First-principles data

[SG4] HgTe [F-43m], -1% uniaxial strain along [111]: energy difference ΔE with respect to the unstrained lattice = 0.521 meV atom⁻¹, axial stress under uniaxial loading (tensile positive) = -0.496 GPa
[GGA-PBEsol] BaMg2Au [R3m]: bulk modulus B = 32 GPa
[HSE] LaTi2CoIr [#63]: DOS within ~0.2 eV of EF = 0.723 states/eV per atom
[DFT-LDA] ZnMoO4 [#88]: me* = 0.98 m0